DFT results

At the HSE level, orthorhombic SnPb2TeO4Br2 (Amm2) shows a theoretical smallest direct gap of 2.479 eV and a hole mass (harmonic mean over directions) of 1.130 m_e.
According to r²SCAN, Li5PS4Cl2 (Amm2) (-4.5% uniaxial strain along [010], other dimensions held) has a theoretical smallest direct gap of 2.947 eV.
At the HSE06+D3 level, triclinic CF5NS2 (P-1) shows a theoretical smallest direct gap of 4.829 eV.
According to HSE06+D3, monoclinic C8H18N2S4 (C2/m) has a theoretical smallest direct gap of 3.263 eV.
According to MN12-SX, triclinic C7H5Br2NO2 (P-1) (uniaxial [001] strain of -1.5%) has a theoretical smallest direct gap of 3.809 eV.
At the optB88-vdW level, monoclinic C7H3F2N (P21/m) shows a theoretical smallest direct gap of 3.563 eV.
According to RS-DDH, tetragonal LuScCu2O2Se2 (P4mm) (uniaxial [110] strain of -3%) has a theoretical smallest direct gap of 2.121 eV and a median energy of the optical transitions of 6.095 eV.
In experiments on unstrained Sb2Se3 (Pnma), the smallest direct gap is 1.22 eV. At the TASK level, antimonselite (Sb2Se3) (sheared by +4.5% between the [001] and [010] axes) shows a theoretical smallest direct gap of 1.686 eV.
According to HSE, tetragonal K2CAs2 (I4/mmm) has a theoretical smallest direct gap of 2.134 eV and a median energy of the optical transitions of 3.285 eV.
According to HSE, rhombohedral AuTaBr6 (R-3) (under 2 GPa) has a theoretical smallest direct gap of 1.657 eV.
At the HSE06+D3(BJ) level, monoclinic C6H8N2O2Te (P21/c) shows a theoretical smallest direct gap of 2.693 eV and a hole mass (harmonic mean over directions) of 5.079 m_e.
At the r2SCAN0 level, rhombohedral SrPb2Br6 (R-3m) (using the CaPb2Br6 cell parameters) shows a theoretical smallest direct gap of 4.431 eV.
According to AM05, monoclinic CdAlGaS2Te2 (C2) has a theoretical smallest direct gap of 1.227 eV.
At the evGW0@PBEsol level, orthorhombic Ge2SnSiO8 (Pmmm) (uniaxial [001] strain of -2%) shows a theoretical smallest direct gap of 4.289 eV.
In experiments on unstrained CaF2 (fluorite, Fm-3m), the smallest direct gap is 11.7 eV (single crystal, Γ15-Γ1 interband transition, above exciton peak, reflection spectra). At the HSE03 level, cubic CaF2 (Fm-3m) (+3% equibiaxial strain in (110), other strain components zero) shows a theoretical smallest direct gap of 8.910 eV and a hole mass (harmonic mean over directions) of 2.061 m_e.
At the HSE level, Al5NAs2P2 (R3m) shows a theoretical smallest direct gap of 0.670 eV and a hole mass (harmonic mean over directions) of 0.326 m_e.